When atomic Ir adsorbed on Al/Ir-terminated IrAl(110) precovered with 6.8 Al(CH3) per nm² (supercell area of 1.02 nm²) is calculated with rev-vdW-DF2 (remark: the layer rearranges into a higher form than its reference, and a lower one may exist), the shortest Ir-Al distance (adsorbate Ir, surface Al) is 2.40 Å and the nearest-neighbour distance from adsorbate Ir to surface Ir is 2.91 Å.